Computed values

Formula & System & Method & Remark & Result \\
\hline
gas-phase reaction RhO2 → RhO + O & - & ωB97M(2)//PBE0-D3(BJ) & not checked against measurements & reaction enthalpy at 298 K 465.2 kJ/mol \\
gas-phase reaction Cu(hfac)2 + H2 → CuH(hfac) + Hhfac & hfac: hexafluoroacetylacetonato & PBE0-D3(BJ) & not checked against measurements & reaction enthalpy at 298 K 145.6 kJ/mol; reaction entropy at 298 K and 1 bar 93 J/(mol K) \\
gas-phase protolysis Al(CH3CH(CH3)O)(CH3)2 + HI → Al(CH3)2I + CH3CH(CH3)OH & - & PW6B95-D3(BJ)//ωB97X-D3(BJ) & - & reaction enthalpy at 298 K -16.3 kJ/mol \\
gas-phase reaction Al(C2H5)I2 → AlI2 + C2H5 & - & PBE0-D3(BJ) & not checked against measurements & reaction enthalpy at 298 K 295.0 kJ/mol; reaction entropy at 298 K and 1 bar 179 J/(mol K) \\
gas-phase oxidative addition Ru(chd)(CO)2 + SiH4 → RuH(SiH3)(chd)(CO)2 & chd: 1,3-cyclohexadiene & ωB97M-V//ωB97X-D3(BJ) & this method missed its lab check on transition metals' reaction enthalpies; the bond is only partly broken in the product & reaction enthalpy at 298 K -110.9 kJ/mol; Gibbs energy of reaction at 100 °C and 1 bar -53.3 kJ/mol; Gibbs energy of reaction at 200 °C and 1 bar -37.8 kJ/mol; Gibbs energy of reaction at 300 °C and 1 bar -22.5 kJ/mol; Gibbs energy of reaction at 400 °C and 1 bar -7.3 kJ/mol \\
gas-phase reaction Si(vinyl)Cl3 → SiHCl3 + C2H2 & - & ωB97M(2)//PBE0-D3(BJ) & not checked against measurements & reaction enthalpy at 298 K 187.6 kJ/mol \\
exchange reaction TiCl$_4$(g) + Zn(C$_2$H$_5$)$_2$(g) → Ti(C$_2$H$_5$)Cl$_3$(g) + Zn(C$_2$H$_5$)Cl(g) & - & ωB97M-V//ωB97X-D3(BJ) & not checked against measurements & reaction enthalpy at 298 K -28.4 kJ/mol; Gibbs energy of reaction at 100 °C and 1 bar -34.5 kJ/mol; Gibbs energy of reaction at 200 °C and 1 bar -36.2 kJ/mol; Gibbs energy of reaction at 300 °C and 1 bar -37.9 kJ/mol; Gibbs energy of reaction at 400 °C and 1 bar -39.7 kJ/mol \\
gas-phase reaction NbF5 + SiH4 → NbHF4 + SiH3F & - & ωB97M-V//PBE0-D3(BJ) & not checked against measurements & reaction enthalpy at 298 K 41.4 kJ/mol; Gibbs energy of reaction at 298 K and 1 bar 34 kJ/mol; Gibbs energy of reaction at 500 K and 1 bar 29 kJ/mol; Gibbs energy of reaction at 700 K and 1 bar 25 kJ/mol \\
the gas-phase reaction La(acac)3 + H2O → La(OH)(acac)2 + Hacac & acac: acetylacetonato & ωB97M(2)//PBE0-D3(BJ) & not checked against measurements & reaction enthalpy at 298 K 85.3 kJ/mol \\
gas-phase reaction GeH3(iBu) → GeH4 + Me2C=CH2 & - & ωB97M-V//PBE0-D3(BJ) & not checked against measurements & reaction enthalpy at 298 K 89.4 kJ/mol; Gibbs energy of reaction at 298 K and 1 bar 49 kJ/mol; Gibbs energy of reaction at 500 K and 1 bar 20 kJ/mol; Gibbs energy of reaction at 700 K and 1 bar -8 kJ/mol \\
gas-phase reaction TiCp2Cl2 + H2O → TiCpCl2(OH) + CpH & - & PBE0-D3(BJ) & not checked against measurements & reaction enthalpy at 298 K -1.3 kJ/mol; reaction entropy at 298 K and 1 bar 58 J/(mol K) \\
the gas-phase ligand exchange MoO2Cl2 + AlH(CH3)2 → MoH(O)2Cl + Al(CH3)2Cl & - & r2SCAN-D4//ωB97X-D3(BJ) & not checked against measurements & reaction enthalpy at 298 K -36.1 kJ/mol \\